Calculations on a nanosheet of ZrSSe in P2/m, monoclinic (4-layer stack) with r2SCAN+rVV10 yield a valence band maximum below the vacuum level of 6.21 eV. Calculations on a nanosheet of ScOBr with HSEsol yield a valence band maximum below the vacuum level of 8.11 eV. Calculations on BeZnS2 (11-20) in Cm, monoclinic (7.2 Å thin film) with HSEsol yield a valence band maximum below the vacuum level of 6.99 eV. With r2SCAN+D3(BJ)-ATM, we obtain for the (010) surface of BaCaSi in Pnma (12.5 Å film) a valence band maximum below the vacuum level of 2.83 eV. With HSE06, we obtain for a film, in (001) orientation, of InVO4 (roughly 7 angstroms thick) a valence band maximum below the vacuum level of 7.41 eV. Calculations on Bi3GaO6 (001) in P2_1/c, monoclinic (16.2 Å thin film) with PBEsol (remark: doubtful: the cells may differ in a second way, such as a distortion that only some of them made, so their differences needn't come from the stated change) yield a valence band maximum below the vacuum level of 5.01 eV. With r2SCAN, we obtain for Sc2Se3 (100) in P2_1/m, monoclinic (13.0 Å thin film) a valence band maximum below the vacuum level of 6.74 eV. With HSE06, we obtain for Ba2PN3 (001) in P-1, triclinic (18.8 Å thin film) a valence band maximum below the vacuum level of 3.71 eV. Calculations on CsLiSnCl6 (11-20) in P312, trigonal (9.8 Å thin film) with PBEsol yield a valence band maximum below the vacuum level of 6.53 eV. Calculations on the (11-20) surface of NaF3 in R-3m (7.4 Å film) with TPSS yield a valence band maximum below the vacuum level of 8.04 eV. With HSE06, we obtain for the (100) surface of Pb3Sn2SeTe4 in I4/mmm (4.5 Å film) a valence band maximum below the vacuum level of 5.02 eV. With HSE06, we obtain for RbMgBi (100) in P4/nmm, tetragonal (9.9 Å thin film) a valence band maximum below the vacuum level of 3.48 eV.